At the LAK on r²SCAN geometries level, Si<sub>3</sub>Ge:Ga (P-4m2, [Ga] = 3.8×10²⁰ cm⁻³, 3.12% of Ge sites) (non-SOC calculation, ordered alloy host at its undoped r2SCAN lattice constants, periodic neutral impurity array) (remark: not checked against measurements) shows a distance of the Fermi level below the top of the valence band when as many holes are added to the undoped host's rigid bands of 0.182 eV and a rigid-band density of states at the Fermi level of the undoped host at the same hole concentration of 3.4e+21 per eV per cm³.
According to HSE06 on r²SCAN geometries, C-doped GaAs (F-43m, 6.25% of As sites substituted, 1.4×10²¹ cm⁻³) (neutral dopants on a regular lattice, r2SCAN cell of the dopant-free crystal, SOC off) (remark: not checked against measurements) has a depth of the Fermi level below the VBM of 0.328 eV and an E<sub>C</sub> − E<sub>F</sub> of 1.362 eV.
According to HSE06 on r²SCAN geometries, P63mc 4H-SiC with 2.08% B occupancy of the Si sublattice (1.0×10²¹ cm⁻³) (neutral dopant in a periodic supercell, hexagonal site with 4 C neighbors, undoped r2SCAN lattice parameters, 3m site symmetry, without SOC) (remark: not checked against measurements; another form is close in energy, and other methods may prefer it) has a distance of the Fermi level below the top of the valence band when as many holes are added to the undoped host's rigid bands of 0.169 eV and a rigid-band density of states at the Fermi level of the undoped host at the same hole concentration of 9e+21 per eV per cm³.
At the LAK on r²SCAN geometries level, Fd-3m Ge_(1−x)Al_x with x = 1.56% (6.8×10²⁰ substitutional Al atoms per cm³) (periodically repeated neutral dopants, lattice constants fixed at the undoped r2SCAN values, no SOC, L-point conduction band edge) (remark: not checked against measurements) shows a depth of the Fermi level below the VBM of 0.312 eV and an E<sub>C</sub> − E<sub>F</sub> of 1.050 eV.
At the r²SCAN level, P63mc 4H-SiC with 2.08% Al occupancy of the Si sublattice (1.0×10²¹ cm⁻³) (neutral dopant in a periodic supercell, hexagonal site with 4 C neighbors, undoped r2SCAN lattice parameters, 3m site symmetry, without SOC) (remark: not checked against measurements; another form is close in energy, and other methods may prefer it) shows a distance of E<sub>F</sub> below the VB edge (undoped host, equal number of holes, jellium countercharge) of 0.162 eV.
At the TASK on r²SCAN+rVV10 geometries level, Mo-site-doped 2H-MoTe<sub>2</sub> (P63/mmc) with an atomic ratio Ta/(Mo + Ta) of 3.12% (4.1×10²⁰ cm⁻³) (layered bulk crystal, periodic neutral dopants, pristine r2SCAN+rVV10 cell, no SOC) (remark: not checked against measurements; the sampled k-points may miss some valleys) shows a distance of E<sub>F</sub> below the VB edge (undoped host, equal number of holes, jellium countercharge) of 0.114 eV.
At the TASK on r²SCAN geometries level, GaAs (space group F-43m) doped with 8.1×10²⁰ cm⁻³ Si occupying 3.7% of the As sublattice (neutral dopants on a regular lattice, r2SCAN cell of the dopant-free crystal, SOC off) (remark: not checked against measurements) shows a distance of E<sub>F</sub> below the VB edge (undoped host, equal number of holes, jellium countercharge) of 0.263 eV.
According to HSE06 on r²SCAN geometries, Zn-doped InAs (F-43m, 6.25% of In sites substituted, 1.1×10²¹ cm⁻³) (ordered neutral dopants, r2SCAN+rVV10 lattice parameters of the pristine host, spin-orbit coupling neglected) (remark: not checked against measurements) has a depth of the Fermi level below the VBM of 0.291 eV and an E<sub>C</sub> − E<sub>F</sub> of 0.659 eV.
According to TASK on r²SCAN geometries, SiGe (space group F-43m) doped with 2.2×10²⁰ cm⁻³ In occupying 0.926% of the Ge sublattice (non-SOC calculation, ordered alloy host at its undoped r2SCAN lattice constants, periodic neutral impurity array) (remark: not checked against measurements) has a distance of the Fermi level below the top of the valence band when as many holes are added to the undoped host's rigid bands of 0.153 eV and a rigid-band density of states at the Fermi level of the undoped host at the same hole concentration of 2.2e+21 per eV per cm³.
At the TASK on r²SCAN+rVV10 geometries level, W-site-doped 2H-WSe<sub>2</sub> (P63/mmc) with an atomic ratio Ta/(W + Ta) of 4.17% (6.7×10²⁰ cm⁻³) (layered bulk crystal, periodic neutral dopants, pristine r2SCAN+rVV10 cell, no SOC) (remark: not checked against measurements; the sampled k-points may miss some valleys) shows a depth of the Fermi level below the VBM of 0.262 eV and an E<sub>C</sub> − E<sub>F</sub> of 1.611 eV.
According to LAK on r²SCAN geometries, InAs (space group F-43m) doped with 2.8×10²⁰ cm⁻³ Zn occupying 1.56% of the In sublattice (ordered neutral dopants, r2SCAN+rVV10 lattice parameters of the pristine host, spin-orbit coupling neglected) (remark: not checked against measurements) has a distance of E<sub>F</sub> below the VB edge (undoped host, equal number of holes, jellium countercharge) of 0.111 eV.
According to r²SCAN, InAs (space group F-43m) doped with 2.8×10²⁰ cm⁻³ Mg occupying 1.56% of the In sublattice (ordered neutral dopants, r2SCAN+rVV10 lattice parameters of the pristine host, spin-orbit coupling neglected) (remark: not checked against measurements) has a depth of the Fermi level below the VBM of 0.112 eV and an E<sub>C</sub> − E<sub>F</sub> of 0.275 eV.